Calculated properties

(2×1)-reconstructed Si(100) surface with each dimer capped by one NH$_2$ and one H and all NH$_2$ on the same side of the row, band of the scissor of NH2 bonded to Si (2 modes per cell) at the reacting site after the step N-H* + SiMe3(NMe2) → N-SiMe3* + HNMe2, supercell cross-section 1.2 nm²
functional: rev-vdW-DF2
remark: the product may have lower forms
intensity-weighted average harmonic wavenumber: 1525 cm⁻¹